DFT results

We ran r²SCAN+rVV10 on monolayer NbOCl2 in the NbOI2 structure (at +4% strain along the metal-oxygen chain axis with the other axis held, in a form with the cell's two metals shifted opposite ways, on the polar form's lattice) (remark: not checked against measurements) and found that its E − E_polar is 25.86 meV per 8-atom cell.

We ran DFT (PBEsol) on monolayer NbOBr2 in the NbOI2 structure (in a form with no polar shift, on its own relaxed lattice) (remark: not checked against measurements) and found that its E − E_polar is 9.32 meV per 8-atom cell.